alpha-aluminum oxide (No. 167), Hf–vacancy complex (Hf_Al–V_O), charge -1, spin 1, about C1 symmetry, nucleus: O with 4 Al at 1.85 to 2.08 Å, 3.24 Å from the atom with the most spin
functional: HSE06 hybrid DFT
remark: the ground state is unsure
smallest-magnitude principal value of the ¹⁷O hyperfine tensor: -16.3 MHz
¹⁷O principal hyperfine coupling constant (middle by magnitude): -16.7 MHz
oxygen-17 hyperfine interaction tensor eigenvalue farthest from zero: -25.1 MHz
A_iso^core(¹⁷O): 2.09 MHz

third transition state in the aqueous cleavage of the Si-N bond of SiF3-NHSiH3 (a cluster model of silicon nitride) by F⁻, 6 further explicit waters, etchant at 1 mol/L, associative path; at this point: H transfer
functional: B3LYP-D4/C-PCM
Si–N distance to the leaving group: 1.888 Å
abs(ν_imag): 1034 cm-1

decomposition of NbBr5* to NbBr4* + Br* over silicon-terminated NbSi2(10-12) with preadsorbed niobium (16.9 atoms/nm²), slab area 1.53 × 10⁻¹⁴ cm² per cell
functional: r2SCAN+rVV10//rev-vdW-DF2
remark: the same calculation in rev-vdW-DF2 missed its lab check on clean surfaces' barriers; the surface itself rearranges; counts from the reactant's rearranged layer; the layer is metastable; only an estimate, as no saddle converged; the top lies below the separated reactants or products
E_TS relative to the gas-phase reactant: -7.41 eV

Si–O bond breaking in Si(OH)3-OAl(OH)2(H2O) (a cluster representing aluminum silicate) via H3O⁺-assisted hydrolysis in water, associative pathway, 3 additional explicit waters, etchant concentration 1 mol/L
functional: LC-ωPBE-D3(BJ)/SMD//B3LYP-D4
remark: this method missed its lab check; includes the metal's uptake of water; the metal may hold too few waters; forms with a further bridge, which can be much lower, were left out
Gibbs free energy of the reactant complex relative to the separated reactants at 25 °C: -21.7 kJ/mol
ΔG for forming the first intermediate, an adduct, from the separate reactants at 25 °C: 38.7 kJ/mol
TS2 free energy referenced to the free reactants (H-transfer step, T = 25 °C): 45.2 kJ/mol
Gibbs free energy of the second intermediate (adduct) relative to the separated reactants at 25 °C: 20.3 kJ/mol
ΔG(separated reactants → Si-O cleavage TS3) at 25 °C: 43.3 kJ/mol

cyclo[C(CH2CH3)(SiCl)CHCHCHCH]* → cyclo[C(CH2CH3)(Si)CHCHCHCH]* + Cl* on Co/Si-terminated CoSi2(110)
functional: rev-vdW-DF2
remark: not checked against measurements
reaction energy E_rxn, non-interacting separate adsorbates: 0.07 eV

intragranular diffusion of Au in bulk Ir
functional: RPBE
remark: the same calculation in r2SCAN missed its lab check
Au_Ir–V_Ir pair migration barrier: 2.47 eV

4H-silicon carbide, Mg–P complex (Mg_Si–P_Si), charge-state-specific ground-state geometry
functional: DD-r2SCAN
remark: not checked against measurements
minimum principal component of the elastic dipole tensor for q = 0 (positive = expansive): 3.2 eV
median of the three elastic dipole tensor eigenvalues for the defect with charge 0 (positive when the crystal tends to expand): 6.8 eV
maximum eigenvalue of the elastic dipole tensor P_ij for q = 0 (positive = expansive): 10.9 eV

amorphous In-Ga oxide (In:Ga = 1:1), O atom (bonded to 1 In and 2 Ga; 2.62 Å from the defect) at interstitial H (charge +1; as a hydroxyl; nearest metals Ga at 2.4 Å, Ga at 2.5 Å, In at 2.6 Å, In at 2.6 Å and In at 2.7 Å)
functional: r2SCAN meta-GGA
remark: not checked against measurements; a learned potential made the glass; without the cell's charged background, about 0.2 eV higher per unit of positive charge; with the core hole its sign may differ
initial-state O 1s core-level binding energy shift relative to the O average in the defect-free film: 0.13 eV
O 1s binding energy shift in the initial-state approximation, relative to the same atom without the defect: 0.02 eV

beta-Si3N4 (P63/m), Al on Si's site next to Al on Si's site, charge -1, spin 1/2, about Cs symmetry, nucleus: N with 3 Si at 1.74 to 1.75 Å, 2.84 Å from the atom with the most spin, mean of 2 alike
functional: HSE06 hybrid DFT
PAW-sphere p spin population of the atom: 0.057 electrons

aqueous cleavage of the Si-Ge bond of Si(OH)-Ge at a corner of a ten-atom cage cut from silicon and capped with H, as on a (111) face, with Si elsewhere (a cluster model of SiGe) by HF, associative pathway, 3 additional explicit waters, etchant concentration 1 mol/L
functional: PBE0-D3(BJ)/SMD//B3LYP-D4
remark: this method missed its lab check
Gibbs free energy of the reactant complex relative to the separated reactants at 25 °C: 12.9 kJ/mol
Gibbs free energy of the first transition state (Si-F bond formation and 2 H transfers) relative to the separated reactants at 25 °C: 60.0 kJ/mol
ΔG for forming the first intermediate, an adduct, from the separate reactants at 25 °C: 53.3 kJ/mol
second-intermediate free energy referenced to the free reactants (bond broken, entering group bonded to the centre, 25 °C): 61.9 kJ/mol
Gibbs energy ΔG of the post-reactive complex relative to the reactants at infinite separation (25 °C): -33.4 kJ/mol

surface reaction O2(ads) → 2 O(ads) on O-precovered tetragonal WSi2(112) (Si termination, 12.9 O/nm²), slab area 1.24 × 10⁻¹⁴ cm² per cell
functional: harmonic transition-state theory on RPBE//rev-vdW-DF2
remark: the surface itself rearranges; the layer rearranges into a higher form than its reference, and a lower one may exist; may include a further rebuilding of the surface; any barrier to entering the layer is left out
base-10 logarithm of the reaction probability per incident gas molecule at 300 °C, if not blocked by the layer: 0.0

wurtzite zinc(II) oxide, Ag–N complex (Ag_Zn–N_O), charge +2, spin 1, about Cs symmetry, nucleus: O with 3 Zn at 1.92 to 1.94 Å and 1 Ag at 2.25 Å, 3.24 Å from the atom with the most spin, mean of 2 alike
functional: HSE06 hybrid DFT
isotropic ¹⁷O HFCC: -6.52 MHz
A_dip(¹⁷O) (A∥ = A_iso + 2A_dip): -2.84 MHz
¹⁷O quadrupole coupling constant: 2.21 MHz
EFG asymmetry parameter η: 0.48
Voronoi spin population of the atom: 0.031 electrons
s-orbital spin population in the atom's PAW sphere: 0.002 electrons